First-principles data

compound  system  functional  remark  result
perovskite SrBiO3  H in an interstitial position, at the chemical potentials of the host's decomposition phases  r2SCAN with HSE06 band edges  further charges may be stable  formation energy with Fermi level at valence band top (charge +1) 0.21 eV; formation energy with Fermi level at valence band top (charge -1) 1.93 eV
thortveitite (Sc2Si2O7)  neutral Si vacancy, in the silicon-rich limit  r²SCAN  -  change of net moment 0.0 μB